compound  symmetry  system  theory  result
CsCl-type nickel beryllide  -  -  r2SCAN  degree of current spin polarization (negative when minority-spin dominated) 0.00 %; minimum plasma energy ħω_p over all directions 6.59 eV; highest Drude plasma frequency along any direction 6.59 eV; ρλ product 7.5 10⁻¹⁶ Ω m²; ρλ figure of merit along the optimum axis 7.5 10⁻¹⁶ Ω m²; ρ0λ along the worst transport axis 7.5 10⁻¹⁶ Ω m²
ordered inverse spinel dilithium iron tetrachloride  -  -  r²SCAN+U+rVV10  volume per atom 19.6 Å³/atom
U2Ru6B  Fm-3m  -  r2SCAN  ΔEf -0.46 eV per atom
calcite-type aluminium orthoborate  -  -  a search for surface states (r²SCAN)  calculated intrusion of empty surface bands into the bulk gap 0.45 eV; calculated in-gap extent of occupied surface states above the bulk VBM 0.52 eV; calculated part of the energy gap Eg taken up by surface states 0.96 eV
Er₂PdAl₃  P6₃/mmc, #194  -  r2SCAN  B0 100 GPa
SrBi3  Pm-3m  (100) surface  r2SCAN  surface energy 0.40 J m⁻²
CsLaMgTe₃  Cmcm, #63  -  DD-r²SCANH with spin-orbit coupling  calculated band gap 2.87 eV
Ca6HfO8  Fm-3m  -  r²SCAN+rVV10  ΔEf -3.40 eV per atom